Within r²SCAN, MnS₃V (P2₁/m) is found to have an average Bader charge of Mn of 1.30 e, an average Bader charge of V of 1.51 e and an average Bader charge of S of -0.94 e.